DFT results

Calculations on the aq. reaction producing SiHF(OH)(GeH3) + H2 from HF + SiH2(OH)(GeH3) (1 M undissociated species in pure water, implicit solvent only) with r²SCAN-D4/SMD//B3LYP-D4 (remark: checked against only a few measurements; the continuum hydrates HF too weakly) yield a Gibbs free energy change for the reaction at 25 °C of -119.8 kJ/mol. With ωB97M-V//r²SCAN+rVV10, we obtain for the etch step (*N)2Si(OH)2 + H3PO4(g) → (*N)Si(OH)2(OPO(OH)2)···*NH (H3PO4 adding across the Si-N back bond; once the site has reacted with 1 H2O; the site also has a dative bond to *NH2) on β-Si3N4 (0001) slab with 6.0 surface NH2 and 6.0 surface NH per square nanometer (simulation cell with a 1.50 nm² cross-section parallel to the surface) (remark: not checked against measurements; a proton is already shared or passed in the adsorbed state) a pre-reaction adsorption energy, negative for a bound state of -1.46 eV. With DD-r²SCAN + one-dimensional multiphonon theory with HSE06 coupling, we obtain for Mg on Al's site next to a vacancy of O in α-Al2O3 (space group R-3c) (net spin 1 μB at charge 0 and 0 μB at charge -1) (remark: such values missed their lab check badly, and real capture can be far faster) a σn(T = 300 K) for direct multiphonon capture of an electron at a defect of charge 0 of 2.6e-22 cm². Calculations on *N2H4 → *NH2NH + *H on CO*-precovered Mo(321), 9.0 CO* nm⁻² (1.11 nm² of surface per periodic cell) with optB88-vdW//rev-vdW-DF2 (remark: the same calculation in rev-vdW-DF2 missed its lab check on clean surfaces' barriers; the layer rearranges into a lower form than its reference; the layer has a lower arrangement that the search missed; counts from the reactant's rearranged layer; the search may have missed a lower arrangement of the layer) yield an activation barrier relative to the adsorbed reactant of 1.29 eV. With r²SCAN, we obtain for vacancy-assisted gallium migration in ZrSi2 (space group Cmcm) (substitutional on the Si site, bound to V_Si, lattice parameters c < a < b) (remark: not checked against measurements; activation energies built on it missed their lab check) a barrier to migration parallel to the (010) plane of 1.34 eV, an upper bound on the 3D migration barrier of 1.86 eV and a highest transition-state energy among the impurity hops, referenced to the ground-state impurity–vacancy complex of 1.00 eV. Calculations on interstitial H near the interface of SiO2 with GaN of either polarity (1.5 Å into the amorphous SiO2 from interface 1, the Ga face, (0001), of GaN against SiO2, bonded to 1 O at charge +1, bonded to 1 Ga at charge -1) with r²SCAN (remark: one site in one model; shallow levels aren't counted) yield a thermodynamically stable charge state for EF at the GaN valence band maximum of 1 e and a charge state with the lowest formation energy for EF at the CBM of GaN of -1 e. With RPBE//rev-vdW-DF2, we obtain for the reaction BH3* → BH2* + H* on Rh(211) precovered with 5.6 Cl per nm² (1.07 nm² cell) (remark: any barrier to entering the layer is left out; the top lies below the separated reactants or products) an ETS relative to the gas-phase reactant of -1.01 eV. Calculations on an O atom (bonded to 2 Ga and 1 Zn; 3.72 Å from the defect) at an O vacancy with one H 2.8 Å away (charge -1; as H on metal; the missing O was bonded to 2 Ga and 1 Zn; the metals nearest to the vacant site are Ga at 1.5 Å, Zn at 1.9 Å, Ga at 2.1 Å, Zn at 3.3 Å and Ga at 3.4 Å) in amorphous Ga-Zn oxide (Ga:Zn = 1:1) with HSE06 on r²SCAN geometries (remark: such values missed their lab check; a learned potential made the glass; metals trap two of the electrons) yield a nuclear quadrupole coupling constant C_Q of ¹⁷O of 3.96 MHz.